First-principles data

Zn2TeSe (space group P-4m2) by DFT-r2SCAN -> volume 25.6 Å³ per atom
InGaSSe (space group P3m1), two-dimensional (2D) nanosheet, 2 ML by PET-OMAD-S+D3(BJ) (machine-learned potential) -> energy of cleavage 0.44 J/m2
Fe(111) surface (space group Fm$\bar{3}$m), 7.9 Å thick film by DFT-PBEsol -> average nearest-neighbour interatomic distance 2.400 Å, slab thickness d between the centres of the outermost atoms 5.884 Å, shortest interatomic distance d$_{min}$ 2.394 Å
HfSiTe, I substituting for Te in a sheet, under +0.5% of biaxial strain in its plane, 1 in 8 by rev-vdW-DF2 (remark: doubtful) -> electronic DOS in a window of about ±0.4 eV centered on the Fermi energy 0.278 states/eV per atom
Li$_{4}$Fe$_{4}$PAs$_{3}$ (space group Amm2), point defect Au$_\text{Li}$ (next to 5 As and 4 Fe), 12.5% Au doping by DFT-PBEsol -> cell parameter a 3.717 Å, lattice constant b 7.433 Å, unit-cell parameter c 12.04 Å, average nearest-neighbor distance at the 9-coordinate dopant site 2.779 Å, per-atom volume change ΔV/V$_{0}$ 0.382 %
SnSb$_{2}$Te$_{4}$ (space group R$\bar{3}$m), two-dimensional (2D) nanosheet, 1 layer thick by rVV10 -> calculated band gap 0.64 eV
WZ GaAs(11$\bar{2}$0) surface, 8.0 Å thick film by DFT-HSE06 -> calculated band gap 2.08 eV [observed: bulk GaAs (sphalerite, F-43m): band gap 1.42 eV (298 K)]
TaSiC2 (space group P3m1), (11-20) surface, 9.7 Å film by DFT (LDA) -> calculated band gap 0.00 eV
Zn3Cd2S4Se (space group Cm) by DFT-r2SCAN -> Cd–neighbour distance averaged over the 4 closest atoms 2.550 Å, Zn–neighbour distance averaged over the 4 closest atoms 2.373 Å
Lu(11$\bar{2}$0) surface (space group P6$_{3}$/mmc), 5.3 Å thick film by DFT-PBE -> vacuum work function 3.01 eV [observed: Lu (hcp, P63/mmc): work function 3.3 eV]
MgSc$_{3}$Ag$_{4}$ (space group Im$\bar{3}$m) by DFT-PBEsol (remark: doubtful: it includes the strain energy of another functional's geometry) -> ScAg–MgAg mixing energy (Pm$\bar{3}$m endmembers as reference) 22.29 meV per atom
InP, (110) slab, thickness ≈ 8 Å by r²SCAN+D3(BJ) -> EA 3.85 eV